| crystal | symmetry | case | theory | surface oxygen vacancy formation energy [eV] |
|---|---|---|---|---|
| MgVO3 | P-1 | element: O | r2SCAN+U | 4.30 |
| X1-La2SiO5 | - | - | DFT-r2SCAN | 5.92 |
| Mg4Nb2O9 | P-3c1 | - | DFT-r2SCAN | 6.01 |
| monoclinic KGdW2O8 | - | - | r2SCAN+U | 4.56 |
| Fe3O4 | Imma | - | r2SCAN+U | 3.31 |
| CaGa4O7 | C2/c | - | DFT-r2SCAN | 3.21 |
| monoclinic Sr2CaWO6 | - | element: O, face: (1 0 -1) | r2SCAN+U | 4.28 |
| CaMgGeO4 | Pnma | - | r2SCAN+U | 3.91 |
| GaV3O9 | C2/c | - | r2SCAN+U | 2.67 |
| Ca3Ti2O7 | Cmc2_1 | - | DFT-r2SCAN | 5.72 |
| AlMoO3 | P2_1/m | - | r2SCAN+U | 5.95 |
| Ba3Mo2O8 | C2 | - | r2SCAN+U | 4.16 |
| CaBiVO5 | Pbca | - | r2SCAN+U | 3.39 |
| Ti2V2O7 | C2/m | - | r2SCAN+U | 4.69 |
| M'-LuTaO4 | P2/c | - | DFT-r2SCAN | 6.91 |
| Ba7Ca2Mn3V2O20 | R-3m | - | r2SCAN+U | 4.92 |
| InV3O9 | C2/c | element: O, face: (0 1 0) | r2SCAN+U | 3.21 |
| HfSnO4 | P2/c | element: O | DFT-r2SCAN | 2.35 |
| Y2W2O7 | C2/m | element: O, u: W 1.5 | r2SCAN+U with 1.5 eV on W | 3.70 |
| Ni2SiO4 spinel | - | - | r2SCAN+U | 3.57 |
| GaV3O8 | Cm | - | r2SCAN+U | 2.36 |
| BaCoTeO6 | P312 | element: O, face: (0 0 1) | r2SCAN+U | 0.92 |
| Ba3VO5 | P4/ncc | - | r2SCAN+U | 4.24 |
| BaMn2V2O8 | I41/acd | - | r2SCAN+U | 4.25 |
| TaVO4 | I41md | - | r2SCAN+U | 4.07 |
| ilmenite-type ZnGeO3 | - | element: O, face: (0 1 2) | DFT-r2SCAN | 2.97 |
| BaZr(BO3)2 | R-3c | - | DFT-r2SCAN | 6.26 |
| Rb2VO3 | Cmce | element: O | r2SCAN+U | 5.16 |